Calculated properties

Crystal  Space group  Case  expt.  Functional  Remark  Result
Sr3PCl3  Pm-3m, No. 221  -  -  BEEF-vdW  -  calculated lowest direct band-gap energy E_dir 1.853 eV
Ba2Pd2Ag  C2/m, No. 12  -  -  r2SCAN+rVV10  -  average DOS within approximately ±0.4 eV of the Fermi level 0.455 states/eV per atom
Cs3AgBr2  I4/mmm, No. 139  -  -  PBEsol  -  elastic Debye temperature θ_D 101.5 K
Rh2CdHg3  Cmmm, No. 65  uniaxial [010] strain of +1.5%  -  HSE06  -  calculated band gap 0.00 eV
SnSiGe2  P-4m2, No. 115  -1.5% (001) biaxial strain  -  PET-OMat-S (machine-learned potential)  -  strain energy per atom 3.431 meV per atom; mean in-plane normal stress in the tension-positive convention -1.438 GPa
CaPbCdO2Br2  Cm  -  -  r2SCAN+rVV10  doubtful  directionally averaged hole effective mass (harmonic mean) 1.663 m_e
Sn5GeSe6  C2/m, No. 12  -  -  PBEsol  -  volume per atom 25.5 Å³/atom
Sc2CrAuC  P4/mmm, No. 123  pressure: 4 GPa  -  AM05  -  total magnetic moment per atom 0.36 Bohr magnetons per atom
Ca2LaInN  P4/mmm  -  -  LDA  doubtful: it includes the strain energy of another functional's geometry  ΔE_f -0.91 eV atom⁻¹
TiRh  Cmmm  -  TiRh (phase not stated): formation enthalpy -143 kJ/mol (calorimetry at 1400 K, high-temperature mixing calorimetry)  SOGGA  -  ΔE_f -0.75 eV atom⁻¹
BaCa3O4  P6_3/mmc, No. 194  -  -  PBEsol+D3(BJ)  doubtful: it includes the strain energy of another functional's geometry  ΔE_mix vs. P63/mmc BaO and P63/mmc CaO 159.1 meV per atom
delafossite InCuO2  R-3m  -  -  PBEsol  doubtful: two programs disagree under PBEsol  directionally averaged lattice thermal conductivity κ_L at room temperature 26.40 W/m-K; lattice thermal conductivity perpendicular to the c axis at room temperature 23.36 W/m-K; lattice thermal conductivity κ_L along c at room temperature 32.48 W/m-K; Tr(κ_L)/3 at room temperature with zero isotopic mass variance 26.96 W/m-K
YSc2AlN4  Pmmm, No. 47  -  -  PBEsol  -  elastic Debye temperature θ_D 789.2 K
Cd4Pt2InAl  P-6m2, No. 187  -  -  PBEsol  -  ΔE_f -0.35 eV atom⁻¹
MgScCo4  F-43m, No. 216  -  -  PBEsol  -  K_0 143 GPa
MgZn2S2Se  Imm2, No. 44  cell parameters taken from CdZn2S2Se  -  GLLB-SC  -  calculated lowest direct band-gap energy E_dir 3.511 eV